Simulation summary

crystal, space group, functional, result
orthorhombic SrLaVO4, Cmcm, MACE-MPA-0 (machine-learned potential), volume per atom 13.9 Å³/atom
trigonal BaScO6I, P312, SevenNet-0 (machine-learned potential), single-crystal elastic constant C44 28.52 GPa; Voigt-Reuss-Hill Poisson ratio ν_VRH 0.305; vL (polycrystal) 4.871 km s⁻¹; polycrystalline transverse sound velocity 2.579 km s⁻¹; Debye temperature (elastic) 338.5 K
Y2PdZnO6, R-3, DFT-r2SCAN, hole effective mass (harmonic mean over directions) 1.739 m₀
cubic KHgF3, Pm-3m, DFT-HSE06, Voigt-Reuss-Hill Poisson ratio ν_VRH 0.383; vL (polycrystal) 3.790 km s⁻¹; polycrystalline transverse sound velocity 1.649 km s⁻¹; Debye temperature (elastic) 208.9 K